First-principles data

Crystal  Space group  System  Method  Remark  Result
gaseous SiFBr2I  -  name: dibromofluoroiodosilane  ωB97M-V//ωB97X-D3(BJ)  not checked against measurements  AEA 1.32 eV; vertical detachment energy of the anion 2.79 eV
Y-substituted Al0.75Sc0.25N in the layered hexagonal phase, kept flat, with Y at 16.7% cation-site occupancy  -  in-plane lattice fixed to that of wurtzite (0001) at +3% biaxial strain, one Al28Sc12Y8N48 special quasirandom structure  r2SCAN+rVV10  -  ECN of Al 3.9; mean bond length at Al sites 1.947 Å; ECN of Y 4.7; mean bond length at Y sites 2.224 Å; ECN of Sc 4.6; mean bond length at Sc sites 2.109 Å
gas-phase reaction Ta(OMe)5 + SiH4 → TaH(OMe)4 + SiH3(OMe)  -  -  PBE0-D3(BJ)  -  imaginary frequency of the transition state (absolute value) 182 cm⁻¹; length of the Si-H bond being cleaved at the first-order saddle point 1.612 Å; length of the Ta-O bond being cleaved at the first-order saddle point 2.122 Å; transition-state Ta-H bond length (bond being formed) 2.011 Å; transition-state O-Si bond length (bond being formed) 1.883 Å
Er-doped polar orthorhombic HfO2 (Pca2₁) with Er on 6.25% of cation sites and charge-compensating vacancies on 1.56% of O sites  -  (111) film, equibiaxial strain 0%, one SQS realization, cell contents Hf30Er2O63  HSE06 on r2SCAN+rVV10 geometries  not checked against measurements; 4f levels left out  calculated electronic band gap (counting any defect levels) 4.93 eV
interstitial H in a non-crystalline In-Ga-Zn mixed oxide (In:Ga:Zn = 3:1:1 by moles of metal)  -  -  DFT (r2SCAN)  a learned potential made the glass; not checked against measurements; the RPA puts such levels lower in energy; some of its traps are shallow in r2SCAN, and may ionise in a larger cell  standard deviation among sites of the thermodynamic charge transition level (+1/-1) 0.19 eV; site-to-site variation (standard deviation) of the +1/-1 level, after any energetically favourable hop at each charge 0.19 eV
initially clean Cu(110) with 1.4 Cl atoms added per nm²  -  recoil ejection of CuCl from the surface, kick along the outward normal to the group CuCl as a whole with ligands that it shared with its neighbours, which has 7 Cu-Cu and 1 Cl-Cu bonds to the surface and whose Cu lies 1.83 Å below the highest atom, 0.72 nm² cell at 0 K, one trajectory after a recoil of 4.452 eV  r2SCAN molecular dynamics  -  ΔE_pot at 20.61 fs 0.74 eV; ΔE_pot at 37.28 fs 1.48 eV; ΔE_pot at 63.94 fs 2.44 eV; ΔE_pot at 90.71 fs 3.07 eV; ΔE_pot at 130.9 fs 3.64 eV; ΔE_pot at 184.48 fs 3.86 eV
rhodium aluminide  Pm-3m  substitutional Cl impurity at the Rh site  DFT (r2SCAN)  -  defect relaxation volume (216-site supercell) 9.0 Å³; distance from the point-defect atom to the closest aluminum atom 2.42 Å; off-center displacement of the Cl defect atom 0.54 Å; QTAIM charge of the Cl defect atom -1.13 e
Si-Cl cleavage in Si(SiH3)3-Cl by F⁻ (halogen-etched Si cluster model, aqueous)  -  2 additional explicit water molecules, 1 M etchant, associative mechanism  ωB97M-V/C-PCM//B3LYP-D4  this method missed its lab check; the change with temperature is unreliable; rough, as its top isn't a saddle  log₁₀(k_TST/s⁻¹) per bond (80 °C, [etchant] = 1 M) 7.3
Ti(0001) surface  -  -  DFT (PBEsol)  the program warned about an electronic state  WF 4.47 eV
Si-N cleavage reaction in silicon nitride wet etching by aqueous NH2O⁻ (model cluster Si(NHSiH3)2F-NHSiH3)  -  3 additional explicit water molecules, 1 M etchant, associative mechanism  r2SCAN-D4/SMD//B3LYP-D4  this method missed its lab check; in ωB97M-V/SMD it lies below a neighboring minimum, so is no barrier from that side  ΔG of TS2 vs. separated reactants (H transfer, 25 °C) 12.8 kJ mol⁻¹
clean anatase TiO2(101) surface  -  ordered monolayer of the sulfonic acid C6H6O3S (R-SO3H → RSO3* + H*, R = phenyl, H* on a surface anion), molecular coverage 5.17 nm⁻², 2 per periodic cell  optB88-vdW on rev-vdW-DF2 geometries  this kind of calculation missed its lab check; such changes were mostly too negative  coating-induced vacuum level shift without band bending -1.35 eV
Cl⁺ fragment ion production via e⁻ + HfCl(OH)2 → Hf(OH)2 + Cl⁺ + 2e⁻ in the gas phase  -  -  B2GP-PLYP-D3(BJ)//ωB97X-D3(BJ)  not checked against measurements  thermodynamic energy threshold E_thr at 0 K 18.01 eV
alpha-alumina  R-3c, #167  point defect Pt(Al)  r2SCAN with HSE06 band edges  spin-orbit coupling matters here, and is left out; less sure for a partly filled d or f shell; the host's gap may be too narrow  transition level ε(+1/0) measured from the VBM 4.18 eV; transition level ε(+1/0) measured down from the CBM 3.93 eV; transition level ε(0/-1) measured from the VBM 4.88 eV; transition level ε(0/-1) measured down from the CBM 3.23 eV
orthorhombic yttrium palladium silicide (YPd2Si)  Pnma, #62  DFT structure at the r2SCAN level, a axis longest and c shortest  r2SCAN + Boltzmann transport with a constant mean free path  this method missed its lab check; the bands' parts of the mean Hall coefficient nearly cancel, so unequal scattering could change even its sign; so anisotropic that a polycrystal's value can lie far from the mean  apparent carrier concentration from the magnitude of the mean Hall coefficient at 295 K 2.28 ×10²² cm⁻³; 295 K Hall mobility per nm of MFP 0.935 cm²/(V s)
(101) surface of α-cristobalite SiO2 with a single-silanol density of 4.9 nm⁻²  -  surface O atom (bonded to H and Si, and to La of the adsorbate; 0.1 Å above the adsorbate-free surface's top heavy atom) beside the adsorbed product of the step La-O-H* + HfCl4 → La-O-HfCl3* + HCl (earlier: LaCp3 binds at O-H and loses Cp as CpH, then H2O replaces the grafted group's Cp with OH, releasing CpH (twice)), surface concentration Γ = 0.61 nm⁻²  r2SCAN+rVV10  the product may have lower forms  bond distance R(O–H) 0.96 Å; bond distance R(O–Si) 1.64 Å; oxygen–lanthanum bond distance to the adsorbate 2.69 Å
self-trapped holes (a peroxide at charge +2) in amorphous In-Ga-Zn oxide (In:Ga:Zn = 2:1:3)  -  on atoms within a few Å of an O site at the top of the valence band, originally bonded to Zn at 1.93 Å, In at 2.04 Å, In at 2.07 Å, Fermi level at the conduction band minimum, against the perfect film  DD-PBE0  a learned potential made the glass; not checked against measurements, and a related check on crystals missed; a single hole may be bound too weakly; one site in one model  energy required to form the defect in charge state +1 1.97 eV
the gas-phase dissociative electron attachment e⁻ + InCpMe → InMe⁻ + Cp  -  -  CCSD(T)//ωB97X-D3(BJ)  not checked against measurements  thermodynamic energy threshold E_thr at 0 K 1.04 eV
C54 TiSi2  Fddd  C migration by the interstitial mechanism, path: the lowest for long-range travel along one line  DFT (r2SCAN)  a rival form or path lies close; not checked against measurements  lowest eigenvalue of the saddle-point elastic dipole tensor relative to the orientation-averaged ground state (positive for lattice expansion) -13.1 eV; middle eigenvalue of ΔP = P_saddle − ⟨P_ground state⟩, with ⟨ ⟩ the average over orientations (positive for lattice expansion) 4.9 eV; ΔP_max, largest principal elastic dipole of the transition state after subtracting the orientation-averaged ground-state dipole (positive for dilatation of the crystal) 18.8 eV
amorphous-phase HfF4  -  ligand transfer F* + SiCl4 → Cl* + SiFCl3, which hands Cl to a top Hf atom (originally bonded to 6 F), A = 1.39 nm² per surface cell  r2SCAN+rVV10  one site of one small amorphous model  transition-state Bader charge of the reacting F atom -0.82 e; transition-state Bader charge of the reacting Hf atom 2.86 e; transition-state Bader charge of the reacting Si atom 3.03 e; transition-state Bader charge of the reacting Cl atom -0.66 e
4H-silicon carbide  -  point defect Cu(C), 1×10²⁰ cm⁻³ neutral defects on carbon k sites in 4H, 3 unpaired spins each  HSE06 (partly with r2SCAN force constants) + T-matrix and Boltzmann transport  the same calculation in r2SCAN missed its lab check; leaves out scattering by the defect's spin or reorientation; from a small supercell, whose images affect the defect strongly  average phonon-defect relaxation rate 1/τ at 2 THz, mass mismatch only 0.27 ns⁻¹; average phonon-defect relaxation rate 1/τ at 3 THz, mass mismatch only 1.7 ns⁻¹; average phonon-defect relaxation rate 1/τ at 4 THz, mass mismatch only 7.2 ns⁻¹; average phonon-defect relaxation rate 1/τ at 6 THz, mass mismatch only 110 ns⁻¹; average phonon-defect relaxation rate 1/τ at 8 THz, mass mismatch only 120 ns⁻¹; average phonon-defect relaxation rate 1/τ at 12 THz, mass mismatch only 56 ns⁻¹
gaseous [GaBr3]2  -  name: gallium tribromide dimer  ωB97X-D3(BJ)  -  d(Ga–Ga) 3.284 Å; minimum Ga-Br distance 2.259 Å
gas-phase dissociation WCp → W + Cp  -  -  ωB97M-V//ωB97X-D3(BJ)  not checked against measurements; a ground state's spin is unsure; a structure keeps a stray imaginary mode  bond dissociation energy at 0 K 3.38 eV
m-ZrO2 (space group P21/c) with substitutional Ga at 6.25% and Sc at 6.25% of cation sites plus charge-compensating vacancies at 3.12% of O sites  -  0 GPa, Zr28Ga2Sc2O62 quasirandom supercell, single configuration  HSE06 on r2SCAN+rVV10 geometries  not checked against measurements; the polar phase is strongly distorted  total energy difference with respect to the polar Pca2_1 polymorph -54.2 meV per formula unit
interstitial C at the coincidence interface of C54 TiSi2(001) with two sheets of graphene  -  one solute atom per 0.59 nm², matched at 1:4 surface cells, rotated by 0.1°, graphene strained by -2.8% and -3.4%, with a the shortest axis and c the longest  RPBE+D4  the same calculation in r2SCAN missed its lab check; an idealized interface, with no sites tried inside the graphene  Δ(2γ_int) per solute atom in the Rice-Wang model, solute on the TiSi2 fracture surface (negative = embrittling) -0.23 eV
bare TiN(100)  -  reaction [C2H3O2]* + Mo(NMe2)4 → NMe2* + [C2H3O2]Mo(NMe2)3* (Mo(NMe2)4 = tetrakis(dimethylamido)molybdenum) at a full inhibitor layer of acetic acid (bound by AcOH → C2H3O2* + ½ H2; 5.6 per nm²), 1.78 nm² cell  optB88-vdW//r2SCAN+rVV10  not checked against measurements; from a constrained structure, not a true saddle; its electronic state is in doubt  transition-state energy relative to the separated reactants 2.96 eV; ΔE‡ (from the adsorbed state) 3.69 eV
amorphous InGaZnO4 of low density (5.24 g/cm³)  -  O atom (neighbours Ga at 1.84 Å (which has 4 O), Ga at 1.84 Å (4 O), In at 2.50 Å (5 O); 2.35 Å from the defect) at interstitial H (charge -1; as H on metal; nearest metals In at 1.8 Å, In at 1.9 Å, Zn at 2.6 Å, Ga at 2.8 Å and In at 3.4 Å)  LAK on r2SCAN geometries  such values missed their lab check; a learned potential made the glass; usually not the lowest form at this charge; includes a lasting rearrangement of the glass  C_Q (e²qQ/h) of ¹⁷O 5.39 MHz; asymmetry parameter of the nuclear quadrupole interaction 0.37
[Y(C2H3O2)(H2O)6]2+ cation in aqueous media  -  dodecahedral, singlet, ligand bound by 2 carboxyl O; ligand, in any protonation state: acetate  B3LYP-D4/C-PCM with no outer waters  -  O–H bond length for the most positively charged H 0.971 Å; ZPE correction 511.3 kJ mol⁻¹; coordination number of yttrium 8
V_OH defect (one H inside an O vacancy) in a-In-Ga-Zn-O with In:Ga:Zn = 4:1:1  -  17 sites able to capture electrons sampled, E_F − E_CBM = 0  hybrid DFT (HSE06)  a learned potential made the glass; not checked against measurements  proportion of sites with equilibrium charge state +1 100 %
MoOF4* + AlH2* → MoOF3* + AlH2F* on Mo(110)  -  -  optB88-vdW//rev-vdW-DF2  the same calculation in rev-vdW-DF2 missed its lab check  activation energy E_a (reference: reactants adsorbed separately) 0.27 eV
the gas-phase reaction WF6 + B(OH)(OSiH3)2 → W(OB(OSiH3)2)F5 + HF  -  second reactant: a molecular model of boron's hydroxyl; surface modeled: silica  ωB97M-V//ωB97X-D3(BJ)  not checked against measurements  activation enthalpy at 298 K relative to the separated reactants on the singlet surface 79.3 kJ mol⁻¹
amorphous WO3 with 4.1 × 10¹⁴ OH/cm² (model of W native oxide)  -  reaction Ru(C6H6)(chd) → C12H13Ru* + H* (by C-H scission; Ru(C6H6)(chd) = (benzene)(1,3-cyclohexadiene)ruthenium), slab cell with a surface area of 1.46 nm²  r2SCAN+rVV10  not checked against measurements; one patch of a glass that a learned potential made  ΔE, separated reactants → adsorbed products -0.07 eV
amorphous indium gallium zinc oxide with an atomic ratio of In:Ga:Zn = 4:2:3  -  H atom (of a hydroxyl; nearest O at 0.981 and 2.03 Å; its O has In at 2.20 Å (which has 5 O), In at 2.23 Å (6 O), Zn at 2.31 Å (3 O)) at interstitial H (charge -1; as a hydroxyl; nearest metals Zn at 2.6 Å, In at 2.6 Å, In at 2.7 Å, Ga at 2.8 Å and Ga at 3.1 Å)  HSE06 on r2SCAN geometries  such values missed their lab check, which had only other elements; a learned potential made the glass; it may ionize in a larger cell; metals trap two of the electrons, and in HSE06 such forms are almost never as stable as charge +1  electric quadrupole coupling constant C_Q of the ²H nucleus 0.253 MHz; asymmetry parameter of the nuclear quadrupole interaction 0.04